Calculated properties

PET-MAD-S 1.6 (machine-learned potential) gives WC-type molybdenum monocarbide(11-20) surface (slab thickness = 10.2 Å) a γ_surf of 3.48 J/m². DFT-LDA gives neutral interstitial cadmium in Cd3MgS2Se2 (Cmm2, orthorhombic) (32-atom supercell, elemental reference states) (remark: doubtful: it includes the strain energy of another functional's geometry) an E_form of 2.13 eV. In experiments on AlP (F-43m), the band gap is 2.49 eV (300 K, indirect). DFT-LDA predicts that zinc-blende AlP (F-43m) has a calculated largest eigenvalue gap in the neighborhood of the Fermi level of 1.537 eV and a calculated energy gap between occupied and unoccupied states of 1.537 eV. HSEsol predicts that GST124 (GeSb2Te4) (R3m, rhombohedral) (remark: doubtful: the step to a band edge, which was taken from another method's bands, may not hold here) has a calculated E_g (direct) of 0.428 eV. r²SCAN predicts that neutral interstitial indium in indium (In) (R-3m, rhombohedral) (supercell size: 27 atoms) has a greatest distance moved by any host atom of 1.201 Å. GGA-PBEsol gives Ni2GeSi(001) surface (P21/m, monoclinic) (slab thickness = 11.3 Å) an electronic density of states near the Fermi level (within about 0.2 eV) of 0.429 states/eV per atom. r²SCAN predicts that the barium strontium sulfide BaSrS3 (I41md, tetragonal) has a reciprocal of the direction-averaged inverse hole effective mass of 1.070 mₑ and an energy relative to the composition-weighted average of Ba2S3 and Sr2S3 in their I41md forms of 23.72 meV per atom. AM05 predicts that the zirconium copper silicide ZrCuSi2 (P4/nmm, tetragonal) has an electronic density of states near the Fermi level (within about 0.2 eV) of 0.417 states/eV per atom. GGA-PBEsol predicts that Cd2SSe (R3m) has an a-axis length of 4.212 Å, a unit cell dimension c of 20.68 Å, a calculated density of 5.267 g cm⁻³, a mean nearest-neighbour distance of 2.553 Å and a mean interatomic distance between sulfur and its 4 nearest neighbouring atoms of 2.545 Å. RPBE gives a neutral missing iron atom in rhombohedral bismuth ferrite (R3c, rhombohedral) (supercell size: 30 atoms) a total magnetization of the cell of 0.000 μB and a highest spin magnetic moment among all atomic sites of 3.791 μB. PW91 gives Ga3AlP3Sb (Pmm2, orthorhombic) a reciprocal of the direction-averaged inverse hole effective mass of 0.298 mₑ. r²SCAN predicts that NiAs-type vanadium phosphide(10-10) surface (slab thickness = 5.3 Å) has an electronic density of states near the Fermi level (within about 0.2 eV) of 0.905 states/eV per atom.